First-principles data

Compound	Symmetry	Theory	Result
HfTi2B4	Immm	PET-OMAD, quasi-harmonic to first order (on a structure that the potential relaxed and DFT didn't)	orientationally averaged coefficient of linear thermal expansion α at 300 K from a machine-learned interatomic potential 7.2 ×10⁻⁶ K⁻¹; linear thermal expansivity α averaged over 300–1000 K with a machine-learned force field 9.0 ×10⁻⁶ K⁻¹; thermodynamic Grüneisen parameter at 300 K computed with a machine-learned interatomic potential 1.49; α_a(300 K) from a machine-learned interatomic potential 5.0 ×10⁻⁶ K⁻¹; α_b (300 K, MLIP) 10.6 ×10⁻⁶ K⁻¹; coefficient of linear thermal expansion parallel to c at 300 K (machine learning force field) 5.9 ×10⁻⁶ K⁻¹
tetragonal magnesium gallium sulfide (MgGa2S4)	#82	r2SCAN	maximum phonon frequency ω_max at the Gamma point (no NAC) 368 cm-1; wavenumber of the most intense Raman band in the 120–400 cm⁻¹ region 213 cm-1; Raman scattering efficiency of the strongest peak in the 120–400 cm⁻¹ range 779.0 10⁻⁹ per cm and steradian; Raman efficiency summed over all non-longitudinal modes between 120 and 400 cm⁻¹ 1257.8 10⁻⁹ per cm and steradian; integrated intensity of the strongest Raman peak between 120 and 400 cm⁻¹ relative to the whole spectrum 59 %